First-principles data

According to ωB97M-V//r2SCAN+rVV10, the reaction Hf(acac)3* + F* → Hf vacancy + HfF(acac)3(g) at a top Hf atom (originally bonded to 6 F; already out on the surface, 6.3 Å from its lattice site) on HfO$_2$($\bar{1}$11) (monoclinic, fluorinated surface, 18.3 F/nm²) (in a rebuilt form of the surface, 1.31 nm² cell) (remark: not checked against measurements; crowded by its periodic images; the surface has many rebuilt forms, and lower ones may exist; the surface is metastable, as it has a lower form) has an etch product desorption energy of 4.27 eV.